Calculated properties

the reaction CHCHCCHCH* → CHCHCCH* + CH* on Mo(110) was studied in harmonic transition-state theory on rev-vdW-DF2 (remark: this method missed its lab check on barriers), where its log10 kf(200 °C) in s⁻¹ equals 7.8, its log10 kf(300 °C) in s⁻¹ equals 8.7, its log10 kf(400 °C) in s⁻¹ equals 9.4 and its log10 of the backward rate constant in site⁻¹ s⁻¹ at 300 °C and unit coverages equals 1.8.

Within harmonic transition-state theory on r2SCAN+rVV10//rev-vdW-DF2, *CCHCH2CCCH2CH2CHO + *O → *CCHCH2CCCH2CH2CO + *OH on Ru(0001) (remark: the same calculation in rev-vdW-DF2 missed its lab check on barriers; a lower path, on which other bonds change too, may exist) is found to have a log10 k_fwd (s⁻¹ per site, unit coverages) at 200 °C of -4.5, a log10 k_fwd (s⁻¹ per site, unit coverages) at 300 °C of -1.4, a log10 k_fwd (s⁻¹ per site, unit coverages) at 400 °C of 0.8 and a log10 of the backward rate constant in site⁻¹ s⁻¹ at 300 °C and unit coverages of 0.0.